Simulation summary

Within r2SCAN with semicore states, an O atom (bonded to 4 In at 2.14 to 2.29 Å) in amorphous oxide of In and Zn in the atomic ratio 5:1 (pristine, quenched model 3) (remark: such values missed their lab check; a learned potential made the glass) is found to have a ¹⁷O QCC (C_Q) of 1.62 MHz.
An O atom (bonded to 2 Ga and 1 Zn; 3.81 Å from the defect) at interstitial H (charge +1; as a hydroxyl; nearest metals Zn at 2.4 Å, Zn at 2.5 Å, Zn at 2.5 Å, Ga at 3.0 Å and Zn at 3.0 Å) in amorphous oxide of Ga and Zn in the atomic ratio 1:1 was studied in LAK on r2SCAN geometries (remark: such values missed their lab check; a learned potential made the glass), where its ¹⁷O QCC (C_Q) equals 4.68 MHz.
Within LAK on r2SCAN geometries, an O atom (bonded to 2 In and 1 Zn; 3.59 Å from the defect) at an O vacancy (charge 0; the missing O was bonded to 1 In and 2 Zn; nearest metals Zn at 1.7 Å, In at 1.8 Å, Zn at 2.3 Å, Zn at 3.4 Å and Zn at 3.5 Å) in amorphous oxide of In and Zn in the atomic ratio 1:1 (remark: such values missed their lab check; a learned potential made the glass; the structure isn't a minimum in HSE06) is found to have a ¹⁷O QCC (C_Q) of 3.32 MHz.
An O atom (bonded to 1 Ga and 3 Zn; 3.11 Å from the defect) at interstitial H (charge -1; as H on metal; nearest metals Zn at 1.7 Å, Zn at 1.9 Å, Zn at 2.0 Å, Zn at 3.1 Å and Zn at 3.4 Å) in a-InGaZnO (In:Ga:Zn = 1:3:6) was studied in HSE06 on r2SCAN geometries (remark: such values missed their lab check; a learned potential made the glass; usually not the lowest form at this charge; includes a lasting rearrangement of the glass), where its ¹⁷O QCC (C_Q) equals -4.28 MHz.
Within r²SCAN, an O atom (bonded to 4 Zn; 3.78 Å from the defect) at interstitial H (charge -1; as a hydroxyl; nearest metals Zn at 2.5 Å, In at 2.5 Å, Zn at 2.6 Å, In at 2.7 Å and Zn at 2.7 Å) in amorphous oxide of In and Zn in the atomic ratio 1:3 (remark: such values missed their lab check; a learned potential made the glass; it may ionize in a larger cell; metals trap two of the electrons, and in HSE06 such forms are almost never as stable as charge +1) is found to have a ¹⁷O QCC (C_Q) of -1.88 MHz and an asymmetry η_Q of the quadrupole coupling tensor of 0.80.
An O atom (bonded to 3 In; 1.81 Å from the defect) at interstitial H (charge -1; as a hydroxyl; nearest metals In at 2.5 Å, In at 2.7 Å, In at 2.8 Å, In at 3.2 Å and In at 3.3 Å) in a-InGaZnO (In:Ga:Zn = 4:1:1) was studied in LAK on r2SCAN geometries (remark: such values missed their lab check; a learned potential made the glass; metals trap two of the electrons, and in HSE06 such forms are almost never as stable as charge +1; includes a lasting rearrangement of the glass), where its ¹⁷O QCC (C_Q) equals 3.84 MHz.
Within r²SCAN, an O atom (bonded to 2 In and 1 Ga; 2.94 Å from the defect) at interstitial H (charge -1; as a hydroxyl; nearest metals Ga at 2.4 Å, Ga at 2.5 Å, Ga at 2.6 Å, Ga at 2.6 Å and In at 2.8 Å) in amorphous oxide of In and Ga in the atomic ratio 1:2 (remark: such values missed their lab check; a learned potential made the glass; metals trap two of the electrons, and in HSE06 such forms are almost never as stable as charge +1; includes a lasting rearrangement of the glass) is found to have a ¹⁷O QCC (C_Q) of 6.39 MHz and an asymmetry η_Q of the quadrupole coupling tensor of 0.38.
An O atom (bonded to 2 In and 2 Zn at 1.99 to 2.18 Å) in amorphous oxide of In and Zn in the atomic ratio 1:2 (pristine, quenched model 6) was studied in LAK on r2SCAN geometries (remark: such values missed their lab check; a learned potential made the glass), where its ¹⁷O QCC (C_Q) equals 2.51 MHz.
An O atom (bonded to 4 In; 2.90 Å from the defect) at an O vacancy (charge +2; the missing O was bonded to 3 In; nearest metals In at 1.8 Å, In at 2.1 Å, In at 2.5 Å, In at 3.3 Å and Ga at 3.3 Å) in amorphous In-Ga oxide (In:Ga = 2:1) was studied in HSE06 on r2SCAN geometries (remark: such values missed their lab check; a learned potential made the glass; includes a lasting rearrangement of the glass; the sign means little, as η is near 1), where its ¹⁷O QCC (C_Q) equals 1.60 MHz.
An O atom (of a hydroxyl; neighbours Ga at 1.88 Å (which has 5 O), Zn at 2.01 Å (3 O); H at 0.969 Å; 0.97 Å from the defect) at interstitial H (charge -1; as a hydroxyl; nearest metals Ga at 2.4 Å, Zn at 2.5 Å, Zn at 3.1 Å, Ga at 3.1 Å and Zn at 3.2 Å) in amorphous oxide of Ga and Zn in the atomic ratio 2:1 was studied in HSE06 on r2SCAN geometries (remark: such values missed their lab check; a learned potential made the glass; it may ionize in a larger cell; metals trap two of the electrons), where its ¹⁷O QCC (C_Q) equals -7.05 MHz and its asymmetry η_Q of the quadrupole coupling tensor equals 0.80.
An O atom (bonded to 4 Zn; 2.93 Å from the defect) at an O vacancy (charge +2; the missing O was bonded to 4 Zn; nearest metals Zn at 1.9 Å, Zn at 1.9 Å, Zn at 2.1 Å, Zn at 2.3 Å and Zn at 3.4 Å) in amorphous oxide of In and Zn in the atomic ratio 1:5 was studied in HSE06 on r2SCAN geometries (remark: such values missed their lab check; a learned potential made the glass; includes a lasting rearrangement of the glass), where its ¹⁷O QCC (C_Q) equals 1.50 MHz.
An O atom (bonded to 2 In, 1 Ga and 1 Zn; 2.62 Å from the defect) at an O vacancy with one H 2.2 Å away (charge -1; as H on metal; the missing O was bonded to 1 In and 2 Ga; the metals nearest to the vacant site are Ga at 1.0 Å, Ga at 1.8 Å, In at 2.7 Å, In at 3.0 Å and Zn at 3.4 Å) in a-InGaZnO (In:Ga:Zn = 2:1:1) was studied in HSE06 on r2SCAN geometries (remark: such values missed their lab check; a learned potential made the glass; metals trap two of the electrons, and in HSE06 such forms are almost never as stable as charge +1; the sign means little, as η is near 1), where its ¹⁷O QCC (C_Q) equals 2.66 MHz.